Calculated properties

r2SCAN+rVV10 predicts that RbSm$_{2}$CuSe$_{4}$ (rubidium samarium copper selenide) (Cmcm, orthorhombic) has an electron DOS effective mass of 0.82 m_e, an effective conduction band density of states (300 K) of 1.9e+19 cm^-3, an energy difference between the first and second conduction bands of 0.00 eV, an effective mass of holes of 0.79 m_e, a hole density-of-states effective mass of 0.92 m_e and an effective DOS N$_{v}$ (T = 300 K) of 2.2e+19 cm^-3. r2SCAN gives Sr6GaAl2 (Immm) a ρλ along the worst axis of 95.3 ×10⁻¹⁶ Ω m² and a transport spin polarization P$_{t}$ of 5 %. r2SCAN gives Pr4O3Br4 (Pmm2) a m*$_{e}$ (∥ layers) of 1.5 m_e, an electron DOS effective mass of 1.2 m_e, an effective conduction band density of states (300 K) of 3.3e+19 cm^-3, an energy difference between the first and second conduction bands of 0.78 eV, an effective mass of holes of 6.1 m_e and an in-plane hole effective mass of 4.3 m_e. r2SCAN predicts that intermetallic RhHg$_{2}$ (P4/mmm, tetragonal) has a mean net atomic charge of Rh from Bader analysis of -0.12 e and a mean net atomic charge of Hg from Bader analysis of 0.06 e. r2SCAN gives LiIrTeO$_{6}$ (P$\bar{3}$1c, trigonal) a formation enthalpy of -1.12 eV atom⁻¹. r2SCAN gives intermetallic CaIrGa$_{6}$ (P4/mmm, tetragonal) an energy width ΔE of the hyperbolic window of 0.00 eV and an absorptive part ε$_{2}$ of the interband dielectric function averaged from 800 to 2500 nm of 39. r2SCAN+rVV10 shifted to the HSE06 gap gives intermetallic Y$_{3}$Ag$_{3}$Bi$_{4}$ (I$\bar{4}$3d, cubic) an optical absorption coefficient for vertical transitions at a wavelength of 589 nm of 71 per μm and an ideal solar conversion efficiency of a 0.5 micron thick PV cell without phonon-assisted absorption of 23.1 %. r2SCAN gives FeAl (P4/mmm) a density of states at the Fermi energy of 0.50 per eV per atom.